Computed values

crystal & case & method & remark & result \\
\hline
H-passivated Si(100)-2×1 surface made up of H–Si–Si–H dimers & band of the Hf-N stretch of N bonded to two C and Hf (mixed with the rock of CH3 bonded to N; 2 modes per cell) at the reacting site after the step Si-H* + HfCp(NMe2)3 → Si-Hf(C5H5)(NMe2)2* + HNMe2, 1.2 nm² cell & DFT (PBEsol) & the product may have lower forms & harmonic wavenumber (intensity-weighted mean) 520 cm-1 \\
gaseous SiF2Br⁻ & singlet, anion of: bromodifluorosilyl radical & ωB97X-D3(BJ) & - & harmonic wavenumber (mode 1 of 6 in ascending order) 171 cm-1; harmonic wavenumber (mode 2 of 6 in ascending order) 176 cm-1; harmonic wavenumber (mode 3 of 6 in ascending order) 312 cm-1; harmonic wavenumber (mode 4 of 6 in ascending order) 359 cm-1; harmonic wavenumber (mode 5 of 6 in ascending order) 731 cm-1; harmonic wavenumber (mode 6 of 6 in ascending order) 742 cm-1 \\